DFT (PBE) predicts that InGa2AlO6 (R3) (+2% biaxial strain in the (0001) plane) has an ε$_{zz}$ (z normal to the (0001) plane) of -1.348 %.

rVV10 predicts that Sc2Ge2Se2S3 (P3m1) (+0.5% biaxial strain in the (0001) plane) has an ε$_{zz}$ (z normal to the (0001) plane) of -0.346 %.

DFT (PBEsol) predicts that Cd$_{2}$ZnS$_{2}$Se (P3m1, No. 156) (under biaxial strain of +1.5% in the (0001) plane) has an ε$_{zz}$ (z normal to the (0001) plane) of -1.169 %.

DFT (PBEsol) predicts that Pb3HfZr2O9 (P3m1) (-1.5% biaxial strain in the (0001) plane) has an ε$_{zz}$ (z normal to the (0001) plane) of 1.406 %.

DFT (PBE) predicts that ordered CdSe$_{0.5}$Te$_{0.5}$ (R3m, No. 160) (under biaxial strain of +1.2% in the (0001) plane) has an ε$_{zz}$ (z normal to the (0001) plane) of -0.935 %.

r²SCAN+D3(BJ) predicts that ordered GaTe$_{0.5}$Se$_{0.5}$ (P3m1, No. 156) (under biaxial strain of +0.8% in the (0001) plane) has an ε$_{zz}$ (z normal to the (0001) plane) of -0.558 %.

PBE+D3(BJ) gives cinnabar-type HgSe (P3$_{2}$21, No. 154) (under biaxial strain of -0.5% in the (0001) plane) an ε$_{zz}$ (z normal to the (0001) plane) of 0.425 %.

PBE+D3(BJ) gives 1T-HfS$_{2}$ (P-3m1, No. 164) (under biaxial strain of -0.8% in the (0001) plane) an ε$_{zz}$ (z normal to the (0001) plane) of 0.297 %.

PBE+D3(BJ) gives VHfTaSe$_{6}$ (P3m1, No. 156) (under biaxial strain of -1.5% in the (0001) plane) an ε$_{zz}$ (z normal to the (0001) plane) of 0.871 %.

DFT (PBEsol) gives RuCo (P3m1) (+2% biaxial strain in the (0001) plane) an ε$_{zz}$ (z normal to the (0001) plane) of -1.289 %.

DFT (PBE) gives In$_{4}$AlP$_{3}$As$_{2}$ (R3m, No. 160) (under biaxial strain of -0.8% in the (0001) plane) an ε$_{zz}$ (z normal to the (0001) plane) of 0.435 %.

PBE+D3(BJ) gives Janus SnSSe (under biaxial strain of -1.5% in the (0001) plane) an ε$_{zz}$ (z normal to the (0001) plane) of 1.370 %.

DFT (PBEsol) predicts that O3-NaScO$_{2}$ (under biaxial strain of -1.5% in the (0001) plane) has an ε$_{zz}$ (z normal to the (0001) plane) of 0.694 %.

DFT (PBEsol) predicts that LuRuB (P-62m, No. 189) (under biaxial strain of -1% in the (0001) plane) has an ε$_{zz}$ (z normal to the (0001) plane) of 1.074 %.

DFT (PBE) predicts that AlB2-type TaB$_{2}$ (P6/mmm, No. 191) (under biaxial strain of -0.75% in the (0001) plane) has an ε$_{zz}$ (z normal to the (0001) plane) of 0.663 %.

PBE+D3(BJ) gives SnZrNb$_{2}$S$_{8}$ (P3m1, No. 156) (under biaxial strain of +1.6% in the (0001) plane) an ε$_{zz}$ (z normal to the (0001) plane) of -0.752 %.